At the HISS level, MgScZr2(110) (Pmm2, #25) (7.7 Å thick layer) shows a calculated electronic band gap of 0.00 eV.
At the rev-vdW-DF2 level, ordered Hf0.25Zr0.5Ti0.25Te2 (P2/m, #10) shows a calculated electronic band gap of 0.00 eV.
According to HSE, a (11-20) film of RuCo2PtAl4 (about 8 Å thick ({110} on the underlying cubic axes), with Ge for the outermost Al) has a calculated electronic band gap of 0.00 eV.
At the HISS level, Fe3Al4(100) (I4/mmm, #139) (5.9 Å thick layer) shows a calculated electronic band gap of 0.00 eV.
According to HISS, the (001) surface of Bi2SO6 (C2/c) (3.9 Å film) has a calculated electronic band gap of 5.64 eV.
At the HISS level, Rb2AgVSe4(100) (Fddd, #70) (7.4 Å thick layer) shows a calculated electronic band gap of 0.77 eV.
At the DD-r2SCANH level, K3InF4 (R3m, #160) shows a calculated electronic band gap of 5.52 eV.
According to r2SCAN-L, MgSc5Ir4 (P4/mmm, #123) has a calculated electronic band gap of 0.00 eV.
According to r²SCAN, HfH2Se2(010) (C2/m, #12) (11.4 Å thick layer) has a calculated electronic band gap of 1.28 eV.
At the optPBE-vdW level, Co2Cu5(11-20) (R-3m, #166) (6.2 Å thick layer) shows a calculated electronic band gap of 0.00 eV.
According to HISS+SOC, Rb2MgHF3(100) (Immm, #71) (8.1 Å thick layer) has a calculated electronic band gap of 4.93 eV.
According to rev-vdW-DF2, SnSiS2Se2 (P-1) has a calculated electronic band gap of 0.00 eV.